{"formula": "Y2CoC", "sg": "Cmcm", "case": "rich: C", "xc": "r²SCAN", "surface formation energy of the most favourable termination of the easiest face at the C-rich extreme [J m-2]": 0.65, "work function of the most stable termination of the lowest-energy surface in the C-rich limit [eV]": 2.93}
{"formula": "Ti5VC6", "sg": "C2/m", "xc": "r²SCAN", "surface formation energy of the most favourable termination of the easiest face at the C-rich extreme [J m-2]": 1.63, "work function of the most stable termination of the lowest-energy surface in the C-rich limit [eV]": 4.29}
{"formula": "hexagonal Lu2CBi", "sg": "P63/mmc", "xc": "r²SCAN", "surface formation energy of the most favourable termination of the easiest face at the C-rich extreme [J m-2]": 0.89, "work function of the most stable termination of the lowest-energy surface in the C-rich limit [eV]": 4.91}
{"formula": "monoclinic Zr2Mo2C3 (zirconium molybdenum carbide)", "sg": "C2/m", "xc": "r²SCAN", "surface formation energy of the most favourable termination of the easiest face at the C-rich extreme [J m-2]": 1.89, "work function of the most stable termination of the lowest-energy surface in the C-rich limit [eV]": 3.74}
{"formula": "Hf4PbC3", "sg": "P63/mmc", "xc": "r²SCAN", "surface formation energy of the most favourable termination of the easiest face at the C-rich extreme [J m-2]": 0.47, "work function of the most stable termination of the lowest-energy surface in the C-rich limit [eV]": 4.81}
{"formula": "rhombohedral ZrNb2C2 (zirconium niobium carbide)", "sg": "R-3m", "case": "rich: C", "xc": "r²SCAN", "surface formation energy of the most favourable termination of the easiest face at the C-rich extreme [J m-2]": 2.13, "work function of the most stable termination of the lowest-energy surface in the C-rich limit [eV]": 4.02}
{"formula": "Nb4AlC3 MAX phase", "xc": "r²SCAN", "surface formation energy of the most favourable termination of the easiest face at the C-rich extreme [J m-2]": 2.11, "work function of the most stable termination of the lowest-energy surface in the C-rich limit [eV]": 3.88}
{"formula": "Hf4SnC3", "sg": "P63/mmc", "case": "rich: C", "xc": "GGA-PBEsol", "surface formation energy of the most favourable termination of the easiest face at the C-rich extreme [J m-2]": 0.97, "work function of the most stable termination of the lowest-energy surface in the C-rich limit [eV]": 5.01}
{"formula": "monoclinic Ti5NbC6 (titanium niobium carbide)", "sg": "C2/m", "xc": "r²SCAN", "surface formation energy of the most favourable termination of the easiest face at the C-rich extreme [J m-2]": 1.68, "work function of the most stable termination of the lowest-energy surface in the C-rich limit [eV]": 4.19}
{"formula": "monoclinic Nb2Cr2C3 (niobium chromium carbide)", "sg": "C2/m", "xc": "r²SCAN", "surface formation energy of the most favourable termination of the easiest face at the C-rich extreme [J m-2]": 1.99, "work function of the most stable termination of the lowest-energy surface in the C-rich limit [eV]": 3.85}
{"formula": "rock-salt ZrC", "xc": "r²SCAN", "surface formation energy of the most favourable termination of the easiest face at the C-rich extreme [J m-2]": 1.71, "work function of the most stable termination of the lowest-energy surface in the C-rich limit [eV]": 4.04}
{"formula": "Ti4TaC4", "sg": "C2/m", "case": "rich: C", "xc": "r²SCAN", "surface formation energy of the most favourable termination of the easiest face at the C-rich extreme [J m-2]": 2.41}